Li3BaYMg2Sb4 in P3m1, temperature: 300 | r2SCAN | lattice thermal conductivity along [001] at room temperature obtained by solving the BTE with r2SCAN force constants: 2.02 W/m-K